Computed values

crystal & space group & method & result \\
\hline
fergusonite ytterbium niobate & - & r2SCAN & modulus of elasticity in shear 65.0 GPa; Young's modulus (Y) 171 GPa; Poisson ratio 0.32; density 7.67 g/cm3; bulk modulus under hydrostatic loading 155 GPa; universal anisotropy 0.87 \\
CeNd$_2$Rb$_2$Se$_6$ & C2/m & r2SCAN+rVV10 & a-axis hole effective mass 1.1 mₑ; hole effective mass along b 1.4 mₑ; hole effective mass perpendicular to the ab plane 5.7 mₑ \\
Sr5BiNi2O10 & I4/mmm & HSE06 & calculated band gap in one spin channel 2.13 eV \\
P$_2$Pd$_7$Sb$_2$Sr & C2/m & r2SCAN & first-neighbor distance r(Pd–P) 2.27 angstrom; first-neighbor distance r(Pd–Sb) 2.67 angstrom; first-neighbor distance r(Sr–Pd) 2.96 angstrom \\
AsBiRu & P2$_1$/c & r2SCAN & density of electronic states at ε$_F$ 0.49 per eV per atom \\
PaRb$_2$Sm$_2$Te$_6$ & C2/m & r2SCAN+rVV10 & first-neighbor distance r(Pa–Te) 3.09 angstrom; first-neighbor distance r(Sm–Te) 3.14 angstrom; first-neighbor distance r(Rb–Te) 3.63 angstrom \\
Pt$_6$SiY$_2$ & C2/m & r2SCAN & abs. cross section per particle volume (small sphere in water, 400–700 nm) 14 μm²/μm³; abs. cross section per particle volume (small sphere in water, 700–1350 nm) 4.4 μm²/μm³ \\
BaCaMg2Sn2 & P-3m1 & r2SCAN & color coordinate L* 76; redness (a*) 0.00; b* (CIELAB color) 1; C*$_{ab}$ 1 \\